Simulation summary

r2SCAN predicts that a (130)-oriented Ti₃SbN surface (space group Cmcm) has a γ_surf of 1.09 J m-2.

r2SCAN gives a (118)-oriented Ni₂Mn surface (space group I4₁/amd) a γ_surf of 2.22 J m-2.

r2SCAN+rVV10 predicts that a (100)-oriented SnAlAgSe₄ surface (space group I4̄) has a γ_surf of 0.68 J m-2.

r2SCAN predicts that a (112̄3)-oriented Mg₃Ca₄H₁₄ surface (space group P6̄2m) has a γ_surf of 0.73 J m-2.

r2SCAN gives a (100)-oriented Be₂TeSe surface (space group P4̄m2) a γ_surf of 0.45 J m-2.

r2SCAN predicts that a (103)-oriented chalcopyrite zinc tin phosphide surface (space group I4̄2d) has a γ_surf of 0.91 J m-2.

r2SCAN gives the (10-10) surface of K2LiRuH6 (space group P-3m1) a γ_surf of 0.22 J m-2.

r2SCAN gives a (001)-oriented orthorhombic SnCu₄S₄ surface a γ_surf of 0.35 J m-2.